Computed values

DFT-HSE06 run on Sr6TiO8 in Fm-3m, no. 225, Li(Sr) finished: (+/-) thermodynamic transition level above the valence band edge = 1.04 eV, (+/-) thermodynamic transition level below the conduction band edge = 3.70 eV